DFT results

Hf2ZrGa3 in Cmmm, +1.5% biaxial strain in the (001) plane / MACE-MPA-0 (machine-learned potential) / mean atomic volume: 19 Å³/atom